Computed values

| crystal | symmetry | system | method | remark | energy of formation [eV] |
|---|---|---|---|---|---|
| ZnIr2Mg3Si2 | P3m1 | neutral missing Ir atom (site 2 of 2), 32-atom supercell, elemental reference states | r²SCAN | doubtful | 3.85 |
| Al7InAs8 | Pmm2 | neutral missing As atom (site 5 of 6), 32-atom supercell, elemental reference states | r²SCAN | - | 4.68 |
| Y2SiSe | P4/mmm | neutral missing Y atom (next to 4 Se and 2 Si), 32-atom supercell, elemental reference states | r²SCAN | - | 4.18 |
| AlScMgO4 | Imma | neutral F in an interstitial position, 28-atom supercell, elemental reference states | MS2 | doubtful: it includes the strain energy of another functional's geometry | 0.99 |
| Ge2Sb4SeTe7 | Pm | neutral Te vacancy (site 6 of 7), 28-atom cell, from the pure elements | PET-OMAD-S (machine-learned potential) | doubtful: it includes the strain energy of another functional's geometry | 1.69 |
| Zn3HgS2Se2 | P3m1 | neutral missing S atom (site 2 of 4), 48-atom supercell, elemental reference states | PET-OMat-S (machine-learned potential) | - | 1.29 |
| NbTi4CN4 | R3m | neutral missing Nb atom, 40-atom supercell, elemental reference states | GGA-PBEsol | doubtful | 1.84 |
| Cd8SSeTe6 | Cm | neutral Cd vacancy (site 2 of 8), 32-atom cell, from the pure elements | mBEEF | doubtful: it includes the strain energy of another functional's geometry | 3.20 |
| In5As3S3 | Pm | neutral missing As atom (site 2 of 2), 33-atom supercell, elemental reference states | HSE | doubtful: it includes the strain energy of another functional's geometry | 2.88 |
| Ga3AgAu4Sr2 | C222 | neutral antisite Ag on the Ga sublattice (4-fold site), 30-atom supercell, elemental reference states | r²SCAN | - | 0.31 |
| PtSSe | P-3m1 | neutral missing Pt atom, 24-atom supercell, elemental reference states | r²SCAN+D3(BJ) | - | 3.77 |
| PdPt4Fe5 | C2/m | neutral antisite Pd on the Pt sublattice (next to 8 Fe and 4 Pt), 30-atom supercell, elemental reference states | OFR2 | doubtful: it includes the strain energy of another functional's geometry | 0.32 |
| AlPd2Y2 | P4/mbm | neutral H in an interstitial position, 30-atom supercell, elemental reference states | HSE | doubtful: it includes the strain energy of another functional's geometry | -0.28 |
| Na2H4AlO4Cl | P4/nmm | neutral Na vacancy, 48-atom cell, from the pure elements | GGA-PBEsol | - | 5.29 |
| AlAuHf | P-6m2 | neutral missing Al atom, 36-atom supercell, elemental reference states | WC | doubtful: it includes the strain energy of another functional's geometry | 2.65 |
| GaIn6Ca | P4/mmm | neutral missing In atom (site 1 of 2), 32-atom supercell, elemental reference states | rev-vdW-DF2 | doubtful: it includes the strain energy of another functional's geometry | 0.70 |
| Al7In6 | R-3m | neutral missing Al atom (12-fold site), Al-rich case, periodic cell with 26 atoms | mBEEF | doubtful: it includes the strain energy of another functional's geometry | 0.19 |
| SrGe2As2 | - | neutral missing Sr atom in a sheet, 35-atom supercell, elemental reference states | GGA-PBEsol | - | 2.87 |
| Pt2VSe4Te2 | C2/m | neutral Cu in an interstitial position, 27-atom supercell, elemental reference states | r²SCAN+D3(BJ) | - | 0.27 |
| Sn4Ge2STe5 | P3m1 | neutral Sn vacancy (site 2 of 4), 36-atom cell, from the pure elements | PET-OMat-S (machine-learned potential) | - | 0.50 |
| AuBa2Si | R3m | neutral missing Ba atom (site 2 of 2), 28-atom supercell, elemental reference states | HSE | doubtful: it includes the strain energy of another functional's geometry | 2.10 |
| Ni2PdIrSi2 | P4mm | neutral antisite Pd on the Ni sublattice, 24-atom supercell, elemental reference states | HSE | doubtful: it includes the strain energy of another functional's geometry | 0.26 |
| Sn3AuSr3 | P-1 | neutral He in an interstitial position, 28-atom supercell, elemental reference states | HSE | doubtful: it includes the strain energy of another functional's geometry | 0.66 |
| Y4P3Se | I4/mmm | neutral interstitial P, 32-atom supercell, elemental reference states | r²SCAN+SOC | - | 3.40 |